Computed values

According to r²SCAN, an O atom (bonded to 3 In and 1 Ga; 2.92 Å from the defect) at an O vacancy (charge 0; the missing O was bonded to 3 In and 1 Ga; nearest metals Ga at 1.8 Å, In at 2.0 Å, In at 2.3 Å, In at 2.6 Å and Ga at 3.6 Å) in amorphous InGaZnO4 (remark: not checked against measurements; a learned potential made the glass; it may ionize in a larger cell; with the core hole its sign may differ) has an initial-state O 1s core-level binding energy shift relative to the O average in the defect-free film of -0.08 eV and an O 1s BE shift (initial state only, same atom, defective minus pristine) of 0.10 eV.